Within ωB97M-V//r2SCAN+rVV10, the reaction BuSH → SBu* + H* (by S-H scission; BuSH = butanethiol) on amorphous HfO2 with 6.7 OH per nm² (1.19 nm² cell) (remark: r2SCAN+rVV10 missed its lab check on barriers; one patch of a glass that a learned potential made) is found to have an energy barrier with respect to the adsorbed state of 0.43 eV and an E_TS relative to the separated reactants of -0.73 eV.
Within rev-vdW-DF2 on r2SCAN+rVV10 geometries, the reaction Si-O + NH3 → Si-NH2 + H-O of one molecule with one Si-O bond in fluorosilicate glass (SiOF) with 7% F (modelled as Si36F8O68) (at one 1.61 Å bond picked for a low transition state, with the attacked Si bonded to 1 F and 3 O, and the leaving O to 2 Si at an angle of 135° to the bond) (remark: barely checked against measurements; the glass is a bond-switching model; other bonds change too; probably about 0.2 eV too low, to judge by coupled cluster on molecules; includes the molecule's move from another atom, where it may react more easily) is found to have a reaction barrier measured from the molecule's most stable state beside the bond of 1.06 eV.
Within rev-vdW-DF2//r2SCAN+rVV10, the reaction HexSH → C6H13S* + H* (by C-H scission; HexSH = hexanethiol) on bare tungsten(110) (1.13 nm² supercell) (remark: r2SCAN+rVV10 missed its lab check on barriers) is found to have an energy barrier with respect to the adsorbed state of 0.65 eV and an E_TS relative to the separated reactants of -1.37 eV.
The etch step (*O)3SiF + CH3F(g) → (*O)2SiF2 + *OCH3 (CH3F breaking the Si-O back bond) on amorphous SiO2 with 4.1 OH per nm² (at the Si that starts bonded to F at 1.58, O at 1.60, O at 1.61 and O at 1.63 Å, whose 1.63 Å bond breaks, 1.45 nm² cell) was studied in HSE06-D3(BJ)//r2SCAN+rVV10 with a CCSD(T) cluster correction (remark: r2SCAN+rVV10 missed its lab check on barriers; one patch of a glass that a learned potential made; one site of one small amorphous model; the reference surface relaxed to a lower form; the surface is metastable, as it has a lower form), where its reaction barrier measured from the adsorbed initial state equals 2.80 eV, its TS energy relative to isolated reactants equals 2.44 eV, its activation energy of the reverse reaction equals 3.90 eV and its effective activation energy E_a,eff (greatest rise from any state to any later state) equals 2.80 eV.
Within r2SCAN+rVV10, the reaction O-H* + MoO2Cl2 → O-MoOCl2(OH)* on TiN(111) + 1 ML O (next-layer N sites) + 1/3 ML H (on O) (0.93 nm² supercell) (remark: this method missed its lab check on barriers; crowded by its periodic images; the adsorbed molecule is an ion) is found to have an energy barrier with respect to the adsorbed state of 0.00 eV.
The reaction C2H5* + H2O → C2H6 + OH* at a full inhibitor layer of iodoethane (bound by EtI → C2H5* + I*; 2.7 per nm²) on bare copper(111) (1.48 nm² supercell) was studied in rev-vdW-DF2//r2SCAN+rVV10 (remark: r2SCAN+rVV10 missed its lab check on layers' densities and losses), where its energy barrier with respect to the adsorbed state equals 0.51 eV, its E_TS relative to the separated reactants equals 0.49 eV, its ΔE_r for forming the adsorbed products from the non-interacting reactants equals -1.10 eV, its E(separated products) − E(separated reactants) equals -0.79 eV and its by-product desorption energy equals 0.31 eV.
The reaction C4H9S* → C4H8 + SH* at a full inhibitor layer of butanethiol (bound by BuSH + OH* → C4H9S* + H2O; 4.1 per nm²) on amorphous MoO3 with 4.1 OH per nm² (a model of molybdenum's native oxide) (1.46 nm² cell) was studied in r2SCAN+rVV10 (remark: this method missed its lab check on layers' densities and losses; its electronic state is in doubt; may be too low, as electrons probably enter the slab's coarsely sampled conduction band; one patch of a glass that a learned potential made), where its barrier height equals 2.08 eV.
Within rev-vdW-DF2//r2SCAN+rVV10, the etch step (*Si)2(*SiH)GeF + HF(g) → (*Si)2GeF2 + *SiH2 (HF breaking the Ge-Si dimer bond; Ge in place of the reacting Si atom) on mono-H-terminated Si(100)-(2×1) (one H bonded to each dimer atom) (1.18 nm² surface cell) (remark: r2SCAN+rVV10 missed its lab check on barriers) is found to have a reaction barrier with respect to the adsorbed reactant of 1.44 eV, a transition state energy with respect to the separated reactants of 1.02 eV and an E_a,rev of 1.63 eV.
The reaction Ru(chd)(CO)3 → Ru(chd)(CO)2* + CO* (with further changes of bonds; Ru(chd)(CO)3 = tricarbonyl(1,3-cyclohexadiene)ruthenium) on bare C54 TiSi2(001) surface (1.57 nm² supercell) was studied in r2SCAN+rVV10 (remark: this method missed its lab check on barriers; includes a rearrangement of the surface; other bonds change too; the adsorbed molecule has a nearly broken bond; the slab has a lower form), where its energy barrier with respect to the adsorbed state equals 0.74 eV.
Within r2SCAN+rVV10, the reaction AsH3(g) → AsH2* + H* (dissociative adsorption) at the two atoms of one dimer (bare Si and bare Si) on clean Si0.75Ge0.25(001)-(2×1) strained to Si (−1.0%) (2.36 nm² surface cell) (remark: this method missed its lab check on barriers; one random arrangement of the alloy) is found to have an activation energy with respect to the adsorbed reactant of 0.63 eV, an E_TS relative to separated reactants of -0.37 eV and a reverse reaction barrier of 2.08 eV.
Within RPBE//r2SCAN+rVV10, the etch step (*C)3SiF + HF(g) → (*C)2SiF2 + *CH (HF breaking the Si-C back bond) on 4H-SiC(0001) with a monolayer of F (one on each outermost Si atom) (0.98 nm² surface cell) (remark: r2SCAN+rVV10 missed its lab check on barriers; on the hexagonally stacked one of this polytype's two terraces) is found to have a reaction barrier measured from the adsorbed initial state of 3.23 eV, a TS energy relative to isolated reactants of 3.26 eV and an activation energy of the reverse reaction of 1.26 eV.
Within rev-vdW-DF2//r2SCAN+rVV10, the reaction SbH3(g) → SbH2* + H* (dissociative adsorption) at the two atoms of one dimer (bare Ge and bare Ge) on Ge(001)-(2×1):H surface, apart from the reacting sites (2.56 nm² surface cell) (remark: r2SCAN+rVV10 missed its lab check on barriers) is found to have an activation energy with respect to the adsorbed reactant of 0.45 eV, an E_TS relative to separated reactants of -0.17 eV and a reverse reaction barrier of 1.56 eV.
Within rev-vdW-DF2//r2SCAN+rVV10, the etch step CH3F(g) → CH3 (on 1 O) + F (on 1 Ti) (CH3F breaking its C-F bond) on pristine (101) facet of anatase TiO2 (1.16 nm² surface cell) (remark: not checked against measurements) is found to have a reaction barrier with respect to the adsorbed reactant of 1.51 eV, a transition state energy with respect to the separated reactants of 0.99 eV and an E_a,rev of 2.14 eV.
Within r2SCAN+rVV10, the reaction Al (second layer) + Si (top layer) → Al (top layer) + Si (second layer) (direct exchange between the top two layers; the two bonded atoms swap places directly, with no adatom or vacancy to help) on clean Si(001)-2×1, strained by −3.0% in its plane (2.22 nm² cell) (remark: not checked against measurements; its electronic state is in doubt; the reference surface relaxed to a lower form) is found to have a forward activation energy of 1.14 eV and a reverse barrier relative to an intermediate state of 1.58 eV.
Within HSE06-D3(BJ)//r2SCAN+rVV10, the reaction NH2* + AcOH → OAc* + NH3 (AcOH = acetic acid) on NH2/NH-terminated amorphous Si3N4 (4.3 NH2/nm², 4.3 NH/nm²) (1.16 nm² supercell) (remark: r2SCAN+rVV10 missed its lab check on barriers; an unconfirmed saddle; its edge-sharing tetrahedra may be unusually reactive; one patch of a glass that a learned potential made; the slab has a lower form) is found to have an energy barrier with respect to the adsorbed state of 0.86 eV and an E_TS relative to the separated reactants of -0.19 eV.
The reaction 2 N (adatoms) → N2(g) (desorption of a group V dimer) at two adatoms in neighbouring hollows (bare N and bare N) on clean GaN(0001) with N adatoms, strained by +3.0% in its plane (not counting the cost of moving one adatom there from the 2×2 pattern, 1.11 nm² cell) was studied in rev-vdW-DF2//r2SCAN+rVV10 (remark: not checked against measurements; a spin crossing wasn't calculated; the surface rearranged as it relaxed), where its forward activation energy equals 2.40 eV.
Within r2SCAN+rVV10, the reaction O-H* + O-Zr(C5H5)(NMe2)2* → (O)2Zr(C5H5)(NMe2)* + HNMe2 (later ligand exchange; following O-H* + ZrCp(NMe2)3 → O-Zr(C5H5)(NMe2)2* + HNMe2; the grafted Zr is bonded to one O and two OH of the surface) on (0001)-oriented α-Al2O3 with a hydroxylated surface, 15.3 bridge-bonded OH per nm² (1.37 nm² surface cell) (remark: this method missed its lab check on barriers; no saddle was found) is found to have an activation energy from the start of the reaction path of 0.00 eV and a ΔE‡_overall, largest rise from any state to a subsequent one, desorption step included of 0.57 eV.
Within RPBE//r2SCAN+rVV10, the reaction In (adatom) + Al (top layer) → In (top layer) + Al (adatom) (an adatom's exchange into the top layer) on clean AlN(10-10) (1.23 nm² cell) (remark: not checked against measurements) is found to have a forward activation energy of 2.80 eV and a reverse reaction barrier of 0.54 eV.
Within optB88-vdW//r2SCAN+rVV10, the reaction HfCp(OMe)3 → Hf(C5H5)(OMe)2* + OMe* (HfCp(OMe)3 = (cyclopentadienyl)trimethoxohafnium) on bare cobalt(0001) (0.84 nm² supercell) (remark: r2SCAN+rVV10 missed its lab check on barriers; crowded by its periodic images) is found to have an energy barrier with respect to the adsorbed state of 0.41 eV and an E_TS relative to the separated reactants of -1.33 eV.
Within r2SCAN+rVV10, the reaction SiMe3(NMe2) → SiMe3* + NMe2* (SiMe3(NMe2) = (dimethylamino)trimethylsilane) on a-Ta2O5 slab with 4.7 surface OH per nm² (1.27 nm² supercell) (remark: this method missed its lab check on barriers; one patch of a glass that a learned potential made; the slab has a lower form) is found to have an energy barrier with respect to the adsorbed state of 0.83 eV and an E_TS relative to the separated reactants of -0.51 eV.
The reaction H(g) + Cl* → HCl(g) (abstraction by a radical) at a surface Ge atom next to Si on Si(001)-(2×1)-Cl surface (2.36 nm² surface cell) was studied in RPBE//r2SCAN+rVV10 (remark: r2SCAN+rVV10 missed its lab check on barriers), where its activation energy with respect to the adsorbed reactant equals 0.05 eV, its E_TS relative to separated reactants equals 0.13 eV, its backward barrier from the adsorbed products equals 1.31 eV and its ΔE‡_overall, largest rise from any state to a subsequent one, desorption step included equals 0.13 eV.
The reaction [C4H10O3P]H* + MoCl5 → [C4H10O3P]MoCl4* + HCl at a full inhibitor layer of butylphosphonic acid (bound by BuPO3H2 → PC4H10O3* + ½ H2; 5.7 per nm²) on bare ruthenium(0001) (1.57 nm² supercell) was studied in optB88-vdW//r2SCAN+rVV10 (remark: not checked against measurements; from a constrained structure, not a true saddle; the adsorbed precursor is ionized, so this holds only at about one per cell; the reference layer relaxed to a lower form), where its energy barrier with respect to the adsorbed state equals 4.31 eV.
The reaction Zr(NMe2)4 → Zr(NMe2)3* + NMe2* (with further changes of bonds; Zr(NMe2)4 = tetrakis(dimethylamido)zirconium) on Cu2O(100) with 5.6 bridging OH per nm² (a model of copper's native oxide) (1.43 nm² cell) was studied in rev-vdW-DF2//r2SCAN+rVV10 (remark: r2SCAN+rVV10 missed its lab check on barriers; crowded by its periodic images; includes a rearrangement of the surface; the saddle may be that of another motion), where its energy barrier with respect to the adsorbed state equals 0.54 eV.
The reaction Si-H + H2 → Si-H + H2 of one molecule with one Si-H bond in hydrogenated amorphous silicon (a-Si:H) containing 10% hydrogen (H12Si108 supercell) (at a 1.5 Å bond chosen as representative, where the Si under attack has one H neighbor at 1.50 Å and three Si at 2.33, 2.35 and 2.48 Å, and the leaving H is bound to 1 Si) was studied in r2SCAN on r2SCAN+rVV10 geometries (remark: barely checked against measurements; a learned potential made the glass; other bonds change too; probably about 0.2 eV too low, to judge by coupled cluster on molecules), where its reaction barrier measured from the molecule's most stable state beside the bond equals 2.26 eV.